Q: What does r²SCAN+rVV10 give for ScRhCl6 in C2?
A: The m_dh* is 7.2 m0, the N_V (300 K) is 4.9e+20 cm⁻³ and the E(VB) − E(VB−1) is 0.10 eV.

Task: estimate the r²SCAN result for Sr₈Pt₂In in C2/m.
Answer: average net Bader charge per Sr atom 1.04 e, average net Bader charge per Pt atom -2.86 e and average net Bader charge per In atom -2.62 e

Q: What does r²SCAN+U give for Eu4NiRe2O12 in R3m?
A: The local magnetic moment on Ni is 1.65 Bohr magnetons.

Task: estimate the r²SCAN+rVV10 result for RbAuH₂F₈ in C2/m.
Answer: unsigned quadrupole coupling constant (QCC) of H 0.249 MHz and H NQR frequency ν_NQR (highest line) 0.187 MHz

Task: estimate the r²SCAN result for Zr₂Co₂Ge in C2/c.
Answer: unsigned quadrupole coupling constant (QCC) of Co 31.5 MHz, Co NQR frequency ν_NQR (highest line) 6.16 MHz, principal EFG component V_zz at the Ge site -4.66 ×10²¹ V/m², germanium electric field gradient (EFG) asymmetry parameter 0.68, unsigned quadrupole coupling constant (QCC) of Ge 22.1 MHz and Ge NQR frequency ν_NQR (highest line) 3.54 MHz

Q: What does r²SCAN give for Pd3AuBi in P21/m?
A: The interband ε_2 at 0.5 eV is 75, the interband ε_2 at 0.75 eV is 59, the interband ε_2 at 1 eV is 45, the interband ε_2 at 1.25 eV is 33, the interband ε_2 at 1.5 eV is 25 and the interband ε_2 at 2 eV is 19.

Task: estimate the r²SCAN+rVV10 result for C₄H₉N₇ in P2₁/m.
Answer: effective mass m_n* for electrons 2° away from the a axis 1.3 m0, electron effective mass at 2° from c* 6.6 m0 and effective mass of electrons along the crystallographic b axis 7.2 m0

Q: What does r²SCAN+U+rVV10 give for Cs₂CaNiCl₆ in R-3m?
A: The E_above_hull is 24 meV/atom and the volumetric mass density is 3.44 g/cc.

Task: estimate the r²SCAN result for SrPd5Sn2 in Immm.
Answer: ΔE_f -0.56 eV atom⁻¹

Task: estimate the r²SCAN result for LaZrZn2 in P4/mmm.
Answer: CIE L* 78, a* 1, colour coordinate b* -7 and C* 7

Q: What does r²SCAN give for NbVW₂ in F-43m?
A: The N(E_F) including spin-orbit coupling is 0.84 per eV per atom and the cohesive energy with SOC is 6.59 eV atom⁻¹.

Task: estimate the r²SCAN result for YVCo₂Sb₂ in Pmn2₁.
Answer: magnetic moment per atom 0.00 μ_B/atom

Task: estimate the r²SCAN result for Hf₃PdCu₂Al₃ in P-62m.
Answer: resistivity–mean free path product along the worst axis 41.4 ×10⁻¹⁶ Ω m²

Task: estimate the r²SCAN result for Sc5BSe4 in I4/m.
Answer: CIE L* 62, a* 0.00, colour coordinate b* 2 and C* 2

Q: What does r²SCAN give for Zr₄GeSb in P4/mcc?
A: The modulus of rigidity (G) is 81.5 GPa, the Young's modulus E is 199 GPa, the Poisson's ratio σ is 0.22, the volumetric mass density is 7.24 g/cc, the incompressibility K is 120 GPa and the universal anisotropy index A^U is 0.11.

Q: What does r²SCAN give for Nb8O3(PO4)(P2O7)7 in P1?
A: The bulk modulus K is 47 GPa.